DFT results

With MS-PBEl, we obtain for Ti3Cd in P63/mmc a density of states N(E) averaged over approximately EF ± 0.2 eV of 1.543 states/eV per atom.